Simulation summary

| formula | system | method | remark | thermodynamic transition level ε(0/-1) referenced to the valence band maximum of monoclinic HfO2 [eV] |
|---|---|---|---|---|
| O vacancy near the interface of the (001) face of monoclinic HfO2 on amorphous SiO2 | d = 3.5 Å from interface 2 into the monoclinic HfO2 layer, site with 3 Hf nearest neighbours | r²SCAN | one site in one model; the same calculation in HSE06 missed its lab check | 4.52 |